Calculated properties

PBEsol+DMFT gives Ir5Ni (P4/mmm, #123) a maximum PM-phase persistent d-shell moment of 0.134 μB, a largest instantaneous d-shell moment m_inst of 1.065 μB and a quasiparticle mass enhancement of 1.106.
PBEsol+DMFT predicts that Mn2CoGa (F-43m) (+3.6% biaxial strain in the (001) plane, other dimensions held) has a maximum PM-phase persistent d-shell moment of 3.499 μB and a largest instantaneous d-shell moment m_inst of 3.673 μB.
PBEsol+DMFT predicts that Ag2CoSn (P63/mmc) has a maximum PM-phase persistent d-shell moment of 0.553 μB, a largest instantaneous d-shell moment m_inst of 1.448 μB and a quasiparticle mass enhancement of 1.778.
PBEsol+DMFT gives FeC2N2S2 (C2/m, #12) ([100] axis strained uniaxially by -1.5%) (remark: not the ground state) a maximum PM-phase persistent d-shell moment of 3.756 μB and a largest instantaneous d-shell moment m_inst of 3.800 μB.
PBEsol+DMFT gives NbPt3 (Pm-3m, #221) a maximum PM-phase persistent d-shell moment of 0.354 μB, a largest instantaneous d-shell moment m_inst of 1.742 μB and a quasiparticle mass enhancement of 1.169.
PBEsol+DMFT gives MnP-type NiSi (Pnma, #62) ((001) biaxial strain, ε = +4.5%) a maximum PM-phase persistent d-shell moment of 0.025 μB, a largest instantaneous d-shell moment m_inst of 0.979 μB and a quasiparticle mass enhancement of 1.115.
PBEsol+DMFT predicts that Ta2Nb2GeSi (P4mm, #99) has a maximum PM-phase persistent d-shell moment of 0.032 μB, a largest instantaneous d-shell moment m_inst of 1.702 μB and a quasiparticle mass enhancement of 1.033.
PBEsol+DMFT predicts that MnO (Cmc2_1, #36) ((001) biaxial strain, ε = -2%) has a maximum PM-phase persistent d-shell moment of 4.809 μB and a largest instantaneous d-shell moment m_inst of 4.828 μB.
PBEsol+DMFT gives CsCl-type ScCo a maximum PM-phase persistent d-shell moment of 0.176 μB, a largest instantaneous d-shell moment m_inst of 1.356 μB and a quasiparticle mass enhancement of 1.411.
PBEsol+DMFT gives MoIr2Si2 (P-3m1) a maximum PM-phase persistent d-shell moment of 0.559 μB, a largest instantaneous d-shell moment m_inst of 1.842 μB and a quasiparticle mass enhancement of 1.298.
PBEsol+DMFT predicts that PbCu2O3 (Cmmm, #65) (in the unit cell of BaCu2O3) has a maximum PM-phase persistent d-shell moment of 0.786 μB and a largest instantaneous d-shell moment m_inst of 0.923 μB.
PBEsol+DMFT predicts that TiWZn4 (F-43m) has a maximum PM-phase persistent d-shell moment of 0.126 μB, a largest instantaneous d-shell moment m_inst of 1.679 μB and a quasiparticle mass enhancement of 1.037.